## theta-aluminum oxide (#12), missing Al atom next to N at the O position, charge +1, spin 1/2, on the Al site with 4 O at a mean 1.77 Å and the O site with 3 Al at a mean 1.83 Å, about C1 symmetry, nucleus: O with 1 N at 1.20 Å and 2 Al at 2.00 to 2.07 Å, 1.2 Å from the atom with the most spin
r2SCAN on HSE06 geometries results
remark: the sign means little, as η is near 1
C<sub>Q</sub>(¹⁷O): -5.63 MHz

## m-hafnia, Ta at the Hf position next to N at the O position, charge +1, spin 1/2, on the O site with 3 Hf at a mean 2.08 Å, about C1 symmetry, nucleus: O with 3 Hf at 2.05 to 2.13 Å, 2.79 Å from the atom with the most spin
r2SCAN on HSE06 geometries results
remark: this charge is never the stable one; the sign means little, as η is near 1
C<sub>Q</sub>(¹⁷O): 0.61 MHz

## baddeleyite (zirconium dioxide), Y at the Zr position next to Sc at the Zr position, charge -1, spin 1/2, about C1 symmetry, nucleus: O with 2 Zr at 2.05 to 2.12 Å and 1 Sc at 2.08 Å, 2.8 Å from the atom with the most spin
r2SCAN on HSE06 geometries results
remark: this charge is never the stable one
C<sub>Q</sub>(¹⁷O): -1.38 MHz
atomic spin population (Voronoi partitioning): 0.067 electrons

## HfZrO<sub>4</sub> (HZO) (#7), H interstitial defect next to Ta at the Hf position, polar orthorhombic phase, Hf and Zr in alternate (001) planes, charge +1, spin 1/2, about C1 symmetry, nucleus: O with 1 Ta at 2.08 Å, 2 Zr at 2.13 to 2.26 Å and 1 Hf at 2.30 Å, 2.08 Å from the atom with the most spin
r2SCAN on HSE06 geometries results
remark: this charge is never the stable one
C<sub>Q</sub>(¹⁷O): -1.58 MHz
atomic spin population (Voronoi partitioning): 0.020 electrons